Calculated properties

We ran DFT (r2SCAN) on the C_Si^× defect (3-fold site) in Si2CGe (space group #160) (28 atoms/cell) and found that its mean outward shift of the defect site's first shell of neighbours is -0.178 Å and its largest shift of a host atom is 0.717 Å. When the Vac_Se^× defect (site 1 of 4) in Bi3Sb3Se4S2 (space group #156) (36 atoms/cell) is calculated with r2SCAN+D3(BJ), the mean outward shift of the defect site's first shell of neighbours is -0.165 Å and the largest shift of a host atom is 0.414 Å. When the Vac_N^× defect (site 2 of 2) in beta-silicon nitride (28 atoms/cell) is calculated with DFT (PBEsol), the mean outward shift of the defect site's first shell of neighbours is -0.106 Å and the largest shift of a host atom is 0.214 Å. When the As_Ni^× defect in nickeline (nickel arsenide) (32 atoms/cell) is calculated with DFT (r2SCAN), the mean outward shift of the defect site's first shell of neighbours is 0.106 Å and the largest shift of a host atom is 0.140 Å. When the Vac_Al^× defect in ScAlN2 (space group #115) (32 atoms/cell) is calculated with DFT (PBE), the mean outward shift of the defect site's first shell of neighbours is 0.444 Å and the largest shift of a host atom is 0.450 Å. We ran DFT (r2SCAN) on a neutral Ba vacancy in LiBaF3 (space group Pm-3m) (40-atom cell) and found that its mean outward shift of the defect site's first shell of neighbours is 0.122 Å and its largest shift of a host atom is 0.122 Å. When the Vac_N^× defect (site 2 of 5) in In2Ga3N5 (space group #8) (30 atoms/cell) is calculated with DFT (r2SCAN), the mean outward shift of the defect site's first shell of neighbours is -0.024 Å and the largest shift of a host atom is 0.294 Å. When the Vac_As^× defect (site 1 of 2) in GaAl5N4As2 (space group #156) (36 atoms/cell) is calculated with DFT (PBE), the mean outward shift of the defect site's first shell of neighbours is -0.346 Å and the largest shift of a host atom is 0.389 Å. When a neutral Zn-on-Cd antisite in CdZnSn2O6 (space group R3) (40-atom cell) is calculated with DFT (PBE), the mean outward shift of the defect site's first shell of neighbours is -0.093 Å and the largest shift of a host atom is 0.149 Å. We ran rev-vdW-DF2 on the Vac_Se^× defect (site 3 of 4) in Bi3TeSe2 (space group #156) (36 atoms/cell) and found that its mean outward shift of the defect site's first shell of neighbours is -0.118 Å and its largest shift of a host atom is 0.215 Å. When the P_Al^× defect (3-fold site) in Ga2AlN2P (space group #8) (24 atoms/cell) is calculated with DFT (PBEsol), the mean outward shift of the defect site's first shell of neighbours is 0.268 Å and the largest shift of a host atom is 1.178 Å. We ran PBE+D3(BJ) on a neutral Se-on-S antisite in HfTiS2Se2 (space group P-3m1) (24-atom cell) and found that its mean outward shift of the defect site's first shell of neighbours is 0.041 Å and its largest shift of a host atom is 0.043 Å.